Computed values

[r2SCAN+rVV10] isolated slab with 6 metal-atom layers built from bulk ferroelectric Pca21 HfO2 in the (001) orientation, polar axis c, 1×2 cell, with 2 × (OH⁻ added on the positive face and H⁺ added on the negative face), doped with 1 La for Hf and 1 F for O per 52 Å² cell, dopants in the middle layers (remark: not checked against measurements): average effective coordination number of La = 6.1, mean La–ligand bond length = 2.361 Å, mean La Bader charge = 2.15 e, mean number of cations bound to F = 2, mean F–ligand bond length = 2.140 Å, mean F Bader charge = -0.79 e
[r2SCAN+rVV10] isolated slab with 6 metal-atom layers built from bulk ferroelectric Pca21 Hf0.5Zr0.5O2 in the (100) orientation, polar axis c, Hf and Zr in alternate planes, 1×2 cell, bare, doped with 1 La for Hf and 1 interstitial H per 51 Å² cell, dopants in the second cation layer at the face with the lower vacuum level before doping (remark: not checked against measurements; includes a move of the H to the surface): average effective coordination number of La = 6.7, mean La–ligand bond length = 2.378 Å, mean La Bader charge = 2.16 e, shortest lanthanum–hydrogen distance = 5.00 Å, average change in the vectors between bonded atoms far from any dopant = 0.02 Å